First-principles data

| Formula | Space group | Theory | Result | experiment |
|---|---|---|---|---|
| orthorhombic Sc4GeS2 | Cmcm | r²SCAN | average partial charge on scandium by Bader partitioning 1.42 e; average partial charge on germanium by Bader partitioning -2.20 e; average partial charge on sulfur by Bader partitioning -1.74 e | - |
| orthorhombic TaCoP2 | Pnma | r²SCAN | R at λ = 450 nm 45 %; R at λ = 550 nm 46 %; R at λ = 633 nm 45 %; R at λ = 650 nm 45 % | - |
| monoclinic Au2CuAl | Cm | r²SCAN | gold 5d occupation number per atom 9.7; Au 5d-band center vs. E_F (occupied states) -5.31 eV; copper 3d occupation number per atom 9.8; Cu 3d-band center vs. E_F (occupied states) -2.88 eV; aluminum 3p occupation number per atom 2.6; Al 3p-band center vs. E_F (occupied states) -4.55 eV | - |
| Hf3Zr3AlSb2 | P-62m | r²SCAN | spectral width of the indefinite-permittivity range 0.00 eV; average imaginary part of the interband relative permittivity (800–2500 nm) 31 | - |
| KYFeCl6 | C2 | r²SCAN+U+rVV10 | mean Fe spin magnetic moment including the spin polarization it induces 4 Bohr magnetons | - |
| trigonal Na2SeF6 | P-31m | r²SCAN | non-SOC r2SCAN band gap 4.71 eV | - |
| tetragonal CoAgZn6 | P4/mmm | r²SCAN | spectral position of the reflectivity minimum 400 nm; R_min at the reflectivity dip 61 % | - |
| wurtzite-stannite Ag2ZnSiS4 | - | r²SCAN shifted to the HSE06 gap | refractive index in the long-wavelength limit 2.37; electronic contribution to the dielectric constant 5.61; real refractive index (589 nm) 2.49; optical anisotropy Δn in the long-wavelength limit 0.083; Δn(589 nm) 0.092; energy at which direct absorption first reaches 1 per micrometre 2.98 eV | - |
| tetragonal Ca2TaPt3Ge4 | P-4m2 | r²SCAN | small-sphere absorption in water over the 400–700 nm range 20 μm²/μm³; small-sphere absorption in water over the 700–1350 nm range 6.0 μm²/μm³ | - |
| triclinic (C2H6OS)(CH2Cl2) | P-1 | r²SCAN+rVV10 | mean Bader basin volume V_Bader of C 10.1 Å3; mean Bader basin volume V_Bader of H 5.9 Å3; mean Bader basin volume V_Bader of O 16.6 Å3; mean Bader basin volume V_Bader of S 15.5 Å3; mean Bader basin volume V_Bader of Cl 30.7 Å3 | - |
| orthorhombic CuNiMnSe4 | Imma | r²SCAN | magnetic moment per atom 0.6 μB per atom | - |
| monoclinic Tl2AcPuS4 | P2/m | r²SCAN+rVV10 | fully spin-polarised energy range at the top of the valence band 0.65 eV; width of the fully spin-polarized energy window above the CBM 0.92 eV | - |
| rhombohedral Ni3AuSi6 | R-3m | r²SCAN | spectral position of the reflectivity minimum 560 nm; R_min at the reflectivity dip 48 % | - |
| CsBaCrO4 | P21/m | r²SCAN+U | magnitude of C_Q(Ba) 36.3 MHz; highest Ba NQR frequency 19.1 MHz; EFG tensor eigenvalue V_zz for Cr 8.06 ×10²¹ V/m²; Cr quadrupolar asymmetry parameter η_Q 0.05; magnitude of C_Q(Cr) 29.2 MHz; highest Cr NQR frequency 14.6 MHz | - |
| hexagonal AuRhO2 | P63/mmc | r²SCAN | electron density-of-states effective mass 1.9 m₀; effective conduction band density of states (300 K) 6.8e+19 per cm³; energy of the next conduction band above the lowest one 0.88 eV; m_h* 3.1 m₀; hole DOS effective mass 12 m₀; effective density of states at the valence band edge at 300 K 1e+21 per cm³ | - |
| Ti2Co3Al | Cmmm | r²SCAN | magnetic moment per atom 0.3 μB per atom | - |
| PdPt4Zn2 | R-3m | r²SCAN | EFG tensor eigenvalue V_zz for Pd -2.61 ×10²¹ V/m²; Pd quadrupolar asymmetry parameter η_Q 0.00; magnitude of C_Q(Pd) 41.7 MHz; highest Pd NQR frequency 12.5 MHz; EFG tensor eigenvalue V_zz for Zn -7.33 ×10²¹ V/m²; Zn quadrupolar asymmetry parameter η_Q 0.00 | - |
| monoclinic Dy2OS2 | P21/c | r²SCAN | electron density-of-states effective mass 4.9 m₀; effective conduction band density of states (300 K) 2.7e+20 per cm³; energy of the next conduction band above the lowest one 0.00 eV; m_h* 1.1 m₀; hole DOS effective mass 1.3 m₀; effective density of states at the valence band edge at 300 K 3.8e+19 per cm³ | - |
| BaAg7Zn5 | Imm2 | r²SCAN | interband part of Im ε(ω) at a photon energy of 0.5 eV 116; interband part of Im ε(ω) at a photon energy of 0.75 eV 66; interband part of Im ε(ω) at a photon energy of 1 eV 47; interband part of Im ε(ω) at a photon energy of 1.25 eV 35; interband part of Im ε(ω) at a photon energy of 1.5 eV 23; interband part of Im ε(ω) at a photon energy of 2 eV 12 | - |
| tetragonal TaCl4F | I-4 | r²SCAN+rVV10 | energy above the ground-state hull 0.0 meV atom⁻¹; crystal binding energy relative to isolated atoms 4.44 eV atom⁻¹; ρ_calc 3.64 g/cm³; ΔH_f (incl. SOC) -2.028 eV atom⁻¹ | density 3.57 g/cm³ (tetragonal, calculated from X-ray cell) |
| hexagonal Ti5ZnSb3 | P63/mcm | r²SCAN | bulk elastic modulus 125 GPa | - |
| Rb2KNpO5 | Immm | r²SCAN | average partial charge on rubidium by Bader partitioning 0.85 e; average partial charge on potassium by Bader partitioning 0.88 e; average partial charge on neptunium by Bader partitioning 2.89 e; average partial charge on oxygen by Bader partitioning -1.10 e | - |
| ScRh4ZnAl2 | P4/mmm | r²SCAN | shear modulus μ 98.2 GPa; E-modulus 252 GPa; Poisson's ratio 0.28; ρ_calc 8.56 g/cm³; bulk modulus 192 GPa; universal elastic anisotropy index 0.00 | - |
| tetragonal Rb3NpF8 | I4/mmm | r²SCAN+U | energy above the ground-state hull 0.0 meV atom⁻¹; ρ_calc 4.67 g/cm³ | - |
| rhombohedral Ca3As2 | R-3c | r²SCAN+rVV10 | pressure coefficient of the band gap dE_g/dP 75.6 meV/GPa; calculated change in band gap per unit volumetric strain -3.03 eV; calculated direct band gap deformation potential ∂E_g,dir/∂ln V -3.03 eV; bulk modulus 40.1 GPa | - |
| trigonal Cs3LiCd2F9 | P-3m1 | HSE | calculated single-spin-channel band gap 7.06 eV | - |
| monoclinic BiBS3O12 | C2/c | r²SCAN shifted to the HSE06 gap | n (E ∥ b, λ = 589 nm) 1.69; n (λ = 589 nm, E nearly ⊥ bc) 1.70; index of refraction at 589 nm for light polarized 3° from the c-axis 1.72 | - |
| rhombohedral Sn5(PO4)6 | R-3 | r²SCAN | bulk/shear modulus ratio 1.41; speed of sound (longitudinal) 5.78 km s⁻¹; shear wave velocity 3.49 km s⁻¹; mean acoustic wave velocity 3.86 km s⁻¹; Debye temperature (Θ_D) 484 K; minimal lattice thermal conductivity (k_min) 1.3 W/(m·K) | - |
| orthorhombic PbCN2 | Pnma | r²SCAN+rVV10 | stiffness matrix element C11 91.8 GPa; stiffness matrix element C12 39.3 GPa; stiffness matrix element C13 32.1 GPa; stiffness matrix element C22 77.9 GPa; stiffness matrix element C23 22.3 GPa; stiffness matrix element C33 45.4 GPa | - |
| monoclinic Sr2Ir3Zn9 | C2/c | r²SCAN | mean Bader basin volume V_Bader of Sr 17.6 Å3; mean Bader basin volume V_Bader of Ir 24.4 Å3; mean Bader basin volume V_Bader of Zn 15.4 Å3 | - |
| tetragonal CeCo9Si4 | I4/mcm | r²SCAN | ΔH_f -0.4 eV atom⁻¹ | - |
| monoclinic Nb8W2Mo | C2/m | r²SCAN | stiffness matrix element C46 -32.5 GPa | - |